Within r2SCAN on r2SCAN+rVV10 geometries, a surface W atom (bonded to 10 W, and to 2 C of the adsorbate; level with the adsorbate-free surface's top heavy atom) beside intact adsorbed (2,4-dimethylpentadienyl)(ethylcyclopentadienyl)ruthenium on bare W(110) (coverage 0.88 per nm²) (remark: partly dissociated, with a bond stretched by over 18%) is found to have an atoms-in-molecules (AIM) charge on W in the ground state of 0.34 e and a W Bader charge (core-hole state, incl. hole charge) of -0.26 e.